DFT results

PBEsol on HSE06 bands gives n-type conduction in ScAlN2 [Pmc21] (remark: Along at least one direction, the mobility isn't converged; The power factor isn't converged with the carriers' mesh of wavevectors) a drift mobility μ_a along a at room temperature of 110 cm² V⁻¹ s⁻¹, a carrier drift mobility in the b direction at room temperature of 82 cm² V⁻¹ s⁻¹ and a 300 K charge-carrier drift mobility parallel to the c-axis of 45 cm² V⁻¹ s⁻¹.